First-principles data

* (11-20) Ga$_5$P$_2$Sb$_3$ surface (space group R3m, #160), 4.1 Å film: r²SCAN electron affinity χ 3.75 eV
* (0 1 0) MgPb$_2$SnSe$_4$ surface (space group C2/m, #12), 10.4 Å film: HSE12 electron affinity χ 3.90 eV
* (11-20) Ta$_2$RuNiSi$_2$ surface (space group R3m, #160), 10.2 Å film: r²SCAN electron affinity χ 4.33 eV
* (11-20) InBP$_2$ surface (space group R3m, #160), 7.3 Å film: HISS (remark: doubtful: this k-mesh is coarse for a metal) electron affinity χ 4.01 eV
* (1 0 0) Hg$_3$ZnSe$_4$ surface (space group I-42m, #121), 15.0 Å film: r²SCAN electron affinity χ 5.63 eV
* YInSe3 (space group R3m), sheet, 1 layer: HISS (remark: doubtful) electron affinity χ 4.16 eV
* IrAsTe (space group Pca21), (010) surface, 12.3 Å film: rev-vdW-DF2 electron affinity χ 4.71 eV
* matlockite-type BaFI (space group P4/nmm), (100) surface, 13.8 Å film: GGA-PBEsol electron affinity χ 1.43 eV
* Sc$_2$SbAsSTe$_5$, freestanding sheet: revTPSS (remark: doubtful) electron affinity χ 4.66 eV
* (1 0 0) Ga$_2$AlN$_2$P surface (space group Imm2, #44), 10.2 Å film: GGA-PBEsol electron affinity χ 3.85 eV
* (1 0 0) CdHg$_2$Zn$_2$Se$_5$ surface (space group I-4m2, #119), 4.2 Å film: HISS electron affinity χ 3.60 eV
* H$_3$CdSI$_3$ (space group P1, #1), freestanding sheet, 4 layers: GAM (remark: doubtful) electron affinity χ 3.18 eV